Relaxed structures from a DFT study of interstitial Cu near the interface of amorphous Al2O3 on amorphous InGa3Zn2O8

They can include metastable forms and reference structures, such as a clean host or a free molecule. Learned potentials proposed many of the starting structures, and made any amorphous part.

A periodic cell (Al52CuGa30In10O158Zn20, charge +1), relaxed in r2SCAN:
271
Lattice="11 0 0 0 11 0 0 0 25.3497" pbc="T T T"
Ga 8.377 3.661 0.044
O 7.903 9.358 0.169
In 2.463 3.911 0.31
O 9.539 5.165 0.285
O 0.311 10.054 0.267
Zn 7.427 0.228 0.605
Zn 3.619 0.805 0.662
Ga 5.583 5.11 0.943
O 3.769 5.531 1.05
Cu 8.142 6.207 0.999
O 6.376 6.985 0.974
Ga 3.246 7.327 1.022
Ga 9.61 9.144 0.958
O 5.75 3.15 1.158
In 0.108 6.252 1.288
O 1.486 7.886 1.264
O 0.259 1.142 1.735
O 2.968 2.398 1.655
O 3.335 10.204 1.682
Zn 10.696 3.036 1.756
O 8.722 3.1 1.769
Zn 1.462 10.075 1.854
O 8.968 10.558 2.148
O 6.264 0.368 2.159
O 9.886 7.762 2.348
O 0.689 4.546 2.418
Ga 6.026 2.103 2.612
O 4.117 7.843 2.595
O 6.049 5.313 2.844
Ga 10.25 0.45 3.149
Ga 5.775 7.175 3.119
Zn 8.079 4.147 3.227
Ga 2.785 2.096 3.43
O 7.314 8.083 3.372
Ga 3.884 9.957 3.402
In 7.269 10.122 3.52
O 0.418 9.953 3.562
O 4.625 2.526 3.854
O 1.117 6.8 3.868
Ga 10.945 8.179 3.851
O 2.814 0.406 4.046
O 7.201 2.507 3.988
Zn 4.752 4.548 3.987
Ga 1.276 4.875 4.127
Zn 8.576 7.031 4.229
Zn 3.005 7.155 4.244
O 10.035 1.869 4.303
O 5.401 9.922 4.42
O 1.742 2.991 4.601
O 8.607 5.237 4.649
O 3.116 5.217 4.707
O 2.973 8.976 4.909
O 8.669 10.74 4.95
O 5.086 7.238 5.006
Zn 1.642 10.425 5.134
Ga 8.344 1.61 5.189
O 9.911 7.971 5.402
Ga 5.481 2.432 5.559
O 5.854 4.245 5.702
Zn 10.732 2.929 5.829
O 0.526 4.733 5.856
Ga 4.623 8.886 5.905
O 6.693 1.182 6.142
Zn 4.776 5.939 6.361
O 8.812 2.841 6.559
In 2.45 3.847 6.553
In 7.725 4.845 6.564
O 4.03 2.4 6.732
Zn 10.739 6.311 6.672
In 9.159 9.61 6.68
O 0.542 10.249 6.653
O 4.527 10.464 6.967
O 7.107 9.18 7.174
Ga 6.306 10.815 7.349
O 1.389 7.052 7.386
O 0.953 2.447 7.45
O 9.196 5.819 7.604
O 6.25 6.102 7.629
O 3.66 5.102 7.736
O 4.199 8.066 7.725
Zn 1.457 0.562 7.794
Ga 0.892 8.72 7.761
O 8.918 0.21 8.141
Ga 4.453 1.914 8.447
O 10.127 8.693 8.352
In 8.051 2.148 8.496
Ga 3.852 9.8 8.64
O 6.127 1.137 8.709
Zn 2.899 6.713 8.702
O 7.122 4.017 8.76
In 6.177 7.86 8.779
O 3.15 0.741 8.893
Ga 5.382 4.855 8.872
O 2.013 9.571 8.877
Ga 0.37 2.746 9.219
Zn 8.839 5.093 9.342
O 9.637 3.216 9.555
O 5.462 9.698 9.62
O 0.266 0.889 9.732
O 4.529 3.299 9.657
O 1.624 3.959 9.819
Ga 9.505 7.879 9.862
Ga 9.599 10.97 9.868
O 4.845 6.309 9.951
O 7.774 7.335 9.98
Zn 1.946 0.073 10.385
O 10.052 6.238 10.463
Zn 6.269 0.227 10.572
O 8.192 1.024 10.587
O 2.083 6.946 10.579
Ga 3.099 3.342 10.818
O 9.833 9.449 10.938
In 0.772 5.397 11.207
O 3.013 9.799 11.308
O 2.465 1.752 11.516
In 9.167 2.599 11.706
Zn 7.875 6.329 11.737
Ga 4.459 6.359 11.764
Ga 2.207 8.289 11.874
O 3.54 4.674 12.032
O 5.309 1.014 12.062
O -0.001 3.545 12.063
O 8.16 4.446 12.102
O 6.095 6.896 12.409
Zn 3.682 0.136 12.552
O 10.293 1.04 12.787
Ga 1.073 1.534 12.778
Ga 9.873 9.095 12.808
O 3.497 7.463 12.962
O 8.511 7.846 12.957
O 0.644 8.329 12.977
O 0.71 5.642 13.3
Ga 6.184 1.855 13.406
O 1.959 0.036 13.493
Ga 6.748 8.239 13.537
O 8.033 2.106 13.62
O 5.98 3.665 13.671
Al 0.165 4.067 13.845
Zn 4.095 4.122 13.766
Al 7.816 4.096 13.813
O 6.566 10.032 13.777
O 1.376 2.78 14.032
Al 0.736 7.07 14.266
O 9.717 10.019 14.397
Ga 9.447 0.936 14.567
O 9.533 4.044 14.571
O 7.495 5.602 14.787
Al 3.758 7.503 14.806
O 4.209 5.702 15.006
O 5.527 1.355 15.118
O 5.782 7.61 15.089
O 3.389 9.304 15.083
Al 2.01 10.463 15.139
O 2.111 6.83 15.285
O 10.348 7.278 15.295
Al 6.489 10.838 15.316
O 3.307 3.431 15.515
Al 5.88 5.783 15.627
Al 8.797 6.479 15.706
Al 1.499 2.51 15.81
O 8.091 0.353 15.911
O 10.559 1.913 15.853
O 0.833 4.299 15.854
Al 2.543 5.14 15.856
Al 9.963 8.989 15.885
O 2.302 0.944 16.042
O 0.679 9.649 16.049
O 8.296 8.206 16.079
Al 4.814 2.694 16.162
Al 9.861 3.575 16.367
O 5.849 4.12 16.487
O 5.765 9.803 16.523
Al 6.619 8.208 16.727
Al 4.094 9.357 16.729
O 8.163 2.87 16.931
O 9.049 5.19 16.93
O 4.113 7.644 17.011
O 6.737 6.364 17.185
Al 7.381 4.415 17.355
Al 8.056 1.213 17.469
O 4.362 1.926 17.645
O 2.65 5.304 17.605
O 2.935 10.182 17.645
O 1.618 2.581 17.768
Al 1.174 9.612 17.791
Al 2.733 1.013 17.903
O 10.395 3.481 18.208
Al 2.949 6.979 18.152
O 10.291 9.117 18.188
O 6.621 0.633 18.33
O 1.486 7.952 18.271
Al 1.297 4.343 18.372
O 6.949 8.544 18.449
O 9.45 0.83 18.493
O 0.988 0.231 18.59
Al 0.009 1.823 18.563
O 0.22 5.73 18.633
Al 7.344 6.848 18.923
Al 9.564 5.06 18.964
Al 10.843 7.44 19.014
O 7.603 4.731 19.091
O 9.081 6.85 19.111
Al 5.179 1.551 19.187
Al 6.465 10.063 19.345
Al 9.547 10.269 19.375
O 3.441 0.924 19.664
O 4.827 9.323 19.656
O 3.585 6.794 19.768
O 5.968 2.886 20.143
O 1.997 4.258 20.095
O 6.078 6.441 20.096
O 8.032 10.079 20.233
O 0.569 1.933 20.275
Al 1.121 0.171 20.477
Al 6.219 4.681 20.483
O 5.72 0.413 20.587
Al 5.017 7.826 20.649
O 2.216 9.725 20.619
O 9.875 4.715 20.729
O 0.255 7.469 20.749
Al 3.895 10.473 20.676
Al 3.054 5.516 20.827
O 10.549 10.374 20.788
Al 1.402 3.058 21.3
Al 6.592 1.702 21.466
O 4.502 4.686 21.457
Al 0.212 5.768 21.61
Al 1.826 8.148 21.567
O 8.296 2.2 21.733
O 6.345 8.553 21.692
Al 8.84 3.942 21.923
O 1.952 6.284 21.942
O 3.723 8.147 21.927
Al 7.707 9.57 21.904
O 7.276 4.832 21.979
O 2.836 2.44 22.196
O 1.146 0.419 22.274
O 0.613 4.052 22.477
O 4.011 10.899 22.53
Al 4.241 3.394 22.636
Al 10.739 10.232 22.596
O 9.226 9.075 22.712
O 7.151 0.105 22.816
O 5.728 2.449 22.829
Al 2.601 0.865 23.046
O 10.175 6.001 23.042
O 0.918 8.87 23.062
Al 8.659 1.551 23.396
Al 6.723 5.732 23.412
Al 4.301 7.932 23.541
Al 5.484 10.762 23.546
O 9.258 3.463 23.634
Al 9.474 7.508 23.55
O 10.07 0.564 23.83
O 5.235 6.503 23.775
O 7.788 7.072 23.93
Al 10.87 4.429 24.094
O 5.471 9.128 24.265
O 4.116 3.487 24.393
O 2.132 0.839 24.713
Al 5.759 2.597 24.718
O 6.725 4.468 24.732
O 2.954 8.075 24.676
Al 1.128 8.522 24.821
O 5.229 0.856 24.91
O 7.634 1.889 24.851
O 1.158 5.371 24.996
O 10.371 7.833 25.048
Al 6.753 8.122 24.974
O 0.351 2.874 25.142
Al 0.394 0.996 25.198

A periodic cell (Al52CuGa30In10O158Zn20, charge +4, net moment 1 μB), relaxed in r2SCAN:
271
Lattice="11 0 0 0 11 0 0 0 25.3497" pbc="T T T"
Ga 8.389 3.862 0.109
O 7.875 9.372 0.149
O 0.307 10.02 0.254
In 2.505 3.922 0.39
Zn 7.389 0.27 0.651
Zn 3.627 0.744 0.673
O 8.962 5.563 0.895
O 6.331 7.003 0.925
Ga 9.611 9.215 0.867
Ga 5.582 5.175 0.981
O 3.744 5.55 1.046
Ga 3.171 7.32 1.094
O 5.747 3.191 1.195
In 10.973 6.203 1.241
O 1.393 7.798 1.274
O 0.285 1.045 1.745
O 2.955 2.339 1.668
Zn 10.855 2.942 1.733
O 8.915 3.076 1.687
O 3.293 10.131 1.678
Cu 8.061 6.937 1.82
Zn 1.418 10.139 1.898
O 8.921 10.571 2.119
O 6.208 0.366 2.192
O 9.773 7.813 2.275
O 0.746 4.524 2.369
Ga 6.009 2.119 2.631
O 3.973 7.813 2.715
O 5.929 5.394 2.874
Ga 10.191 0.422 3.177
Zn 8.351 4.047 3.219
Ga 5.594 7.176 3.329
O 7.282 7.964 3.312
Ga 2.772 2.037 3.444
Ga 3.832 9.874 3.407
In 7.231 10.093 3.504
O 0.333 9.891 3.571
Ga 10.75 8.142 3.848
O 4.601 2.485 3.878
O 7.267 2.535 3.9
O 0.91 6.748 3.925
O 2.761 0.335 4.035
Zn 4.7 4.5 3.989
Ga 1.233 4.823 4.131
O 10.015 1.876 4.297
Zn 2.762 7.159 4.338
O 5.378 9.772 4.382
O 1.758 2.981 4.603
O 8.49 5.222 4.658
O 3.074 5.263 4.723
Zn 8.285 7.052 4.71
O 8.656 10.73 4.899
O 2.934 8.936 4.983
Zn 1.572 10.376 5.136
Ga 8.28 1.594 5.153
O 5.183 7.233 5.167
O 9.773 8.006 5.434
Ga 5.356 2.367 5.612
O 5.765 4.171 5.724
Zn 10.693 2.846 5.886
O 0.477 4.666 5.872
O 6.61 1.109 6.029
Ga 4.574 8.863 5.975
Zn 4.708 5.864 6.372
O 8.754 2.774 6.56
In 2.385 3.812 6.609
In 7.65 4.711 6.568
O 0.473 10.233 6.65
Zn 10.738 6.248 6.723
In 9.166 9.677 6.711
O 3.937 2.352 6.788
O 4.496 10.452 6.984
O 7.11 9.179 7.161
O 1.372 7.043 7.349
Ga 6.277 10.8 7.336
O 0.915 2.396 7.479
O 9.128 5.786 7.53
O 6.214 6.076 7.611
Zn 1.447 0.514 7.841
O 3.62 5.084 7.758
O 4.173 8.068 7.787
Ga 0.858 8.703 7.764
O 8.936 0.22 8.17
O 10.101 8.663 8.355
Ga 4.447 1.905 8.496
In 8.054 2.136 8.537
O 6.136 1.141 8.67
O 7.111 4.016 8.743
Zn 2.895 6.725 8.702
Ga 3.836 9.813 8.701
In 6.178 7.848 8.785
O 1.968 9.625 8.832
Ga 5.375 4.848 8.902
O 3.168 0.729 8.966
Ga 0.356 2.749 9.259
Zn 8.814 5.132 9.33
O 9.617 3.238 9.542
O 5.492 9.7 9.611
O 4.548 3.303 9.682
O 0.253 0.905 9.793
O 1.642 3.97 9.777
O 7.791 7.247 9.943
Ga 9.503 7.884 9.89
Ga 9.602 10.968 9.899
O 4.862 6.311 9.954
Zn 1.928 0.113 10.437
O 10.095 6.234 10.4
O 2.095 6.994 10.548
Zn 6.279 0.211 10.577
O 8.183 1.022 10.595
Ga 3.101 3.369 10.82
O 9.82 9.447 10.956
In 0.816 5.433 11.158
O 3.033 9.815 11.27
O 2.47 1.802 11.55
In 9.145 2.593 11.697
Zn 7.873 6.324 11.756
Ga 4.474 6.377 11.765
Ga 2.221 8.316 11.868
O 5.319 1.034 12.039
O 0.012 3.538 11.958
O 3.514 4.714 12.025
O 8.207 4.46 12.127
O 6.108 6.918 12.402
Zn 3.699 0.157 12.531
O 10.303 1.098 12.821
Ga 1.085 1.595 12.809
Ga 9.886 9.094 12.828
O 3.503 7.477 12.949
O 8.53 7.839 12.957
O 0.668 8.344 12.976
O 0.67 5.654 13.268
Ga 6.188 1.879 13.384
O 1.965 0.076 13.459
Ga 6.769 8.26 13.528
O 8.036 2.137 13.629
O 5.983 3.691 13.647
Al 0.072 4.076 13.672
Zn 4.105 4.15 13.747
Al 7.822 4.096 13.828
O 6.6 10.055 13.75
O 1.29 2.876 14.083
Al 0.749 7.071 14.254
O 9.742 10.032 14.406
Ga 9.467 0.952 14.583
O 9.57 4.066 14.59
O 7.52 5.601 14.801
Al 3.771 7.508 14.788
O 4.234 5.716 14.998
O 3.396 9.322 15.035
O 5.541 1.371 15.094
O 5.807 7.627 15.075
Al 2.014 10.476 15.091
O 2.125 6.808 15.267
O 10.379 7.285 15.306
Al 6.519 10.864 15.286
O 3.313 3.438 15.491
Al 5.899 5.801 15.619
Al 8.826 6.487 15.698
Al 1.485 2.51 15.842
O 8.111 0.378 15.904
O 10.572 1.914 15.899
Al 2.591 5.14 15.87
Al 9.985 8.998 15.895
O 2.323 0.94 16.018
O 0.718 9.648 16.025
Al 4.834 2.712 16.132
O 8.317 8.209 16.073
O 0.885 4.294 16.165
Al 9.902 3.596 16.39
O 5.866 4.136 16.474
O 5.8 9.834 16.502
Al 6.639 8.228 16.707
Al 4.125 9.401 16.655
O 8.187 2.897 16.94
O 9.081 5.217 16.952
O 4.138 7.692 16.968
O 6.742 6.386 17.189
Al 7.396 4.44 17.342
Al 8.086 1.235 17.457
O 4.394 1.942 17.619
O 2.723 5.338 17.616
Al 1.227 9.619 17.746
O 2.998 10.186 17.652
O 1.636 2.512 17.791
Al 2.777 1.019 17.886
Al 2.992 7.014 18.102
O 10.288 9.098 18.115
O 10.401 3.473 18.244
Al 1.277 4.336 18.198
O 1.502 7.954 18.249
O 6.65 0.657 18.335
O 6.966 8.569 18.44
O 9.465 0.812 18.493
Al 0.031 1.801 18.547
O 1.004 0.182 18.594
O 0.241 5.719 18.734
Al 7.36 6.865 18.91
Al 10.842 7.44 18.889
Al 9.557 5.033 18.991
O 7.607 4.776 19.084
O 9.109 6.866 19.145
Al 5.217 1.589 19.159
Al 6.516 10.099 19.32
Al 9.571 10.243 19.341
O 3.5 0.953 19.649
O 3.639 6.829 19.72
O 4.903 9.348 19.76
O 2.04 4.194 19.974
O 5.995 2.941 20.12
O 6.118 6.481 20.132
O 8.06 10.07 20.243
O 0.566 1.875 20.27
Al 1.13 0.137 20.461
Al 6.242 4.722 20.48
O 5.778 0.474 20.615
Al 3.059 5.472 20.65
O 2.3 9.752 20.632
O 0.273 7.53 20.705
Al 4.982 7.79 20.658
Al 3.963 10.561 20.697
O 9.803 4.67 20.767
O 10.596 10.258 20.755
Al 1.487 3.011 21.182
Al 6.58 1.83 21.448
O 4.456 4.698 21.435
Al 0.133 5.679 21.552
O 1.837 6.341 21.645
Al 1.901 8.245 21.595
O 6.324 8.587 21.702
O 8.284 2.217 21.913
Al 7.746 9.566 21.908
O 7.241 4.819 22.012
O 3.712 8.071 21.972
Al 8.812 3.961 22.054
O 2.852 2.407 22.182
O 1.141 0.39 22.268
O 0.707 4.043 22.36
O 4.035 10.896 22.537
Al 4.221 3.412 22.648
Al 10.757 10.203 22.586
O 9.253 9.051 22.683
O 5.71 2.465 22.843
O 7.191 0.021 22.911
Al 2.601 0.84 23.044
O 10.227 6.057 22.981
O 0.948 8.852 23.059
Al 6.707 5.724 23.446
Al 8.495 1.282 23.453
Al 9.462 7.486 23.533
Al 4.267 7.911 23.602
Al 5.478 10.76 23.587
O 10.044 0.5 23.83
O 9.318 3.764 23.794
O 5.212 6.489 23.757
O 7.763 7.095 23.86
Al 0.065 4.201 23.984
O 5.444 9.115 24.263
O 4.098 3.495 24.407
O 2.155 0.724 24.709
O 2.917 8.035 24.719
Al 5.774 2.631 24.751
O 6.707 4.498 24.778
Al 1.107 8.48 24.838
O 5.244 0.869 24.936
O 7.632 1.927 24.871
Al 6.748 8.113 24.94
O 1.044 5.27 25.007
O 10.348 7.823 25.021
O 0.45 2.758 25.074
Al 0.417 0.909 25.172

A periodic cell (Al52CuGa30In10O158Zn20, net moment 1 μB), relaxed in r2SCAN:
271
Lattice="11 0 0 0 11 0 0 0 25.3497" pbc="T T T"
Ga 8.376 3.649 0.039
O 7.915 9.356 0.156
In 2.464 3.907 0.32
O 9.532 5.155 0.28
O 0.311 10.044 0.255
Zn 7.48 0.234 0.629
Zn 3.621 0.797 0.659
Ga 5.579 5.11 0.941
O 3.765 5.533 1.046
Cu 8.138 6.197 1.006
O 6.369 6.977 0.955
Ga 3.235 7.33 1.03
Ga 9.618 9.132 0.958
O 5.737 3.147 1.15
In 0.108 6.23 1.288
O 1.472 7.856 1.254
O 3.316 10.178 1.646
O 0.263 1.102 1.746
O 2.965 2.386 1.653
Zn 10.694 3.003 1.776
O 8.723 3.077 1.757
Zn 1.44 10.22 1.865
O 6.258 0.366 2.143
O 8.959 10.561 2.125
O 9.881 7.752 2.349
O 0.707 4.518 2.402
Ga 6.013 2.098 2.605
O 4.115 7.849 2.597
O 6.04 5.314 2.838
Ga 5.769 7.171 3.135
Ga 10.213 0.434 3.184
Zn 8.088 4.144 3.211
Ga 2.783 2.089 3.432
O 7.307 8.089 3.352
Ga 3.87 9.915 3.368
In 7.252 10.127 3.522
O 0.405 9.955 3.568
O 1.121 6.781 3.842
Ga 10.965 8.173 3.839
O 4.618 2.515 3.855
O 2.791 0.379 3.992
O 7.193 2.52 3.967
Zn 4.753 4.539 3.988
Ga 1.278 4.857 4.119
Zn 8.597 7.04 4.183
O 10.026 1.911 4.271
Zn 2.999 7.14 4.252
O 5.38 9.918 4.404
O 1.74 2.979 4.605
O 8.603 5.247 4.626
O 3.114 5.208 4.706
O 2.964 8.964 4.902
O 8.703 10.762 4.902
O 5.085 7.233 5.004
Zn 1.647 10.422 5.136
Ga 8.337 1.631 5.168
O 9.923 7.966 5.39
Ga 5.468 2.428 5.565
O 5.849 4.24 5.7
Zn 10.725 2.932 5.831
O 0.519 4.739 5.843
Ga 4.616 8.888 5.897
O 6.689 1.167 6.108
Zn 4.78 5.934 6.361
O 8.797 2.855 6.543
In 7.73 4.862 6.545
In 2.44 3.853 6.566
Zn 10.737 6.325 6.647
O 4.018 2.394 6.736
In 9.166 9.614 6.659
O 0.558 10.253 6.664
O 4.522 10.467 6.962
O 7.108 9.18 7.152
Ga 6.307 10.815 7.335
O 0.937 2.458 7.45
O 1.379 7.052 7.405
O 9.198 5.834 7.597
O 6.258 6.104 7.621
O 3.668 5.102 7.742
O 4.204 8.066 7.709
Zn 1.465 0.583 7.781
Ga 0.892 8.726 7.778
O 8.911 0.216 8.117
O 10.124 8.728 8.373
Ga 4.447 1.91 8.452
In 8.044 2.15 8.477
Ga 3.852 9.796 8.634
O 6.123 1.131 8.698
Zn 2.911 6.725 8.691
O 7.121 4.021 8.772
In 6.187 7.862 8.766
O 3.14 0.737 8.903
Ga 5.386 4.854 8.872
O 2.026 9.538 8.914
Ga 0.361 2.744 9.225
Zn 8.842 5.09 9.325
O 9.622 3.21 9.547
O 5.453 9.686 9.625
O 0.26 0.885 9.74
O 4.535 3.292 9.667
O 1.634 3.954 9.809
Ga 9.598 10.943 9.839
O 4.851 6.313 9.947
Ga 9.505 7.876 9.864
O 7.773 7.332 9.989
Zn 1.93 0.061 10.388
O 10.056 6.234 10.46
Zn 6.27 0.212 10.566
O 8.187 0.989 10.583
O 2.122 6.953 10.598
Ga 3.102 3.338 10.819
O 9.835 9.441 10.955
In 0.796 5.413 11.167
O 3 9.816 11.347
O 2.464 1.764 11.554
In 9.133 2.568 11.678
Zn 7.867 6.314 11.732
Ga 4.445 6.366 11.753
Ga 2.209 8.297 11.896
O 10.985 3.526 11.981
O 3.527 4.68 12.036
O 5.313 1.014 12.063
O 8.182 4.438 12.131
O 6.088 6.88 12.415
Zn 3.674 0.162 12.559
O 10.291 1.075 12.829
Ga 1.076 1.552 12.814
Ga 9.866 9.077 12.814
O 3.497 7.457 12.98
O 8.508 7.823 12.973
O 0.646 8.318 13
O 0.664 5.626 13.288
Ga 6.178 1.852 13.409
O 1.954 0.062 13.524
Ga 6.743 8.224 13.537
O 8.025 2.107 13.64
O 5.975 3.663 13.679
Al 0.069 4.047 13.697
Zn 4.095 4.132 13.765
Al 7.813 4.079 13.829
O 6.566 10.018 13.782
O 1.291 2.841 14.079
Al 0.725 7.043 14.271
O 9.715 10.008 14.402
Ga 9.446 0.929 14.585
O 9.549 4.04 14.593
O 7.498 5.583 14.803
Al 3.752 7.486 14.82
O 4.213 5.69 15.026
O 5.521 1.344 15.121
O 5.784 7.597 15.096
O 3.371 9.289 15.092
Al 2.001 10.457 15.157
O 2.102 6.786 15.283
O 10.346 7.261 15.309
Al 6.487 10.828 15.317
O 3.3 3.417 15.508
Al 5.883 5.77 15.637
Al 8.794 6.467 15.723
O 8.088 0.34 15.918
O 10.551 1.896 15.888
Al 1.462 2.502 15.851
Al 2.561 5.118 15.893
Al 9.959 8.976 15.889
O 2.29 0.943 16.052
O 0.862 4.272 16.119
O 8.294 8.194 16.089
O 0.67 9.64 16.061
Al 4.805 2.681 16.164
Al 9.879 3.568 16.396
O 5.844 4.103 16.495
O 5.76 9.794 16.523
Al 6.614 8.198 16.73
Al 4.09 9.353 16.73
O 8.161 2.854 16.934
O 9.042 5.174 16.942
O 4.111 7.642 17.012
O 6.733 6.353 17.191
Al 7.378 4.393 17.363
Al 8.055 1.198 17.478
O 4.356 1.911 17.647
O 2.706 5.303 17.635
O 2.926 10.174 17.644
O 1.611 2.527 17.82
Al 1.166 9.596 17.803
Al 2.724 0.999 17.92
O 10.369 3.454 18.244
Al 2.958 6.978 18.165
O 10.284 9.094 18.195
O 6.616 0.615 18.332
Al 1.262 4.34 18.262
O 1.487 7.938 18.274
O 9.443 0.809 18.505
O 6.942 8.532 18.452
O 0.973 0.198 18.616
Al 0.004 1.805 18.595
O 0.199 5.726 18.602
Al 7.336 6.836 18.93
Al 9.559 5.047 18.974
Al 10.837 7.422 19.015
O 7.594 4.716 19.096
O 9.07 6.837 19.127
Al 5.175 1.531 19.188
Al 6.46 10.047 19.355
Al 9.546 10.249 19.383
O 3.443 0.902 19.669
O 4.819 9.307 19.657
O 3.579 6.8 19.785
O 5.966 2.866 20.136
O 1.953 4.26 20.064
O 6.066 6.426 20.096
O 8.029 10.063 20.236
O 0.55 1.898 20.307
Al 1.109 0.142 20.497
Al 6.205 4.664 20.48
O 5.719 0.395 20.589
O 2.21 9.703 20.622
O 9.87 4.705 20.733
O 0.26 7.443 20.747
Al 5.008 7.811 20.657
Al 3.888 10.452 20.684
Al 3.032 5.49 20.8
O 10.539 10.343 20.802
Al 1.394 3.058 21.278
O 4.482 4.658 21.425
Al 6.584 1.688 21.465
Al 0.216 5.747 21.614
Al 1.826 8.126 21.575
O 8.287 2.186 21.726
O 6.343 8.541 21.683
Al 8.829 3.93 21.917
O 1.959 6.263 21.943
O 3.72 8.153 21.935
Al 7.703 9.556 21.908
O 7.265 4.818 21.973
O 2.823 2.427 22.18
O 1.145 0.378 22.292
O 0.611 4.035 22.476
O 4.008 10.893 22.531
Al 4.227 3.385 22.627
Al 10.733 10.202 22.609
O 9.217 9.056 22.717
O 7.144 0.093 22.814
O 5.719 2.446 22.82
Al 2.596 0.86 23.047
O 10.173 5.984 23.041
O 0.909 8.837 23.068
Al 8.65 1.539 23.39
Al 6.716 5.718 23.408
Al 4.297 7.911 23.544
O 9.249 3.45 23.624
Al 9.471 7.489 23.555
Al 5.479 10.748 23.551
O 5.212 6.465 23.734
O 10.057 0.548 23.825
O 7.778 7.061 23.922
Al 10.864 4.406 24.093
O 5.475 9.108 24.258
O 4.104 3.479 24.383
O 2.123 0.849 24.714
Al 5.749 2.592 24.712
O 6.722 4.456 24.726
O 2.956 8.069 24.677
O 7.626 1.879 24.844
Al 1.128 8.509 24.837
O 5.212 0.856 24.896
O 1.151 5.343 24.987
Al 6.766 8.124 24.978
O 0.315 2.851 25.148
O 10.364 7.818 25.05
Al 0.379 0.987 25.186
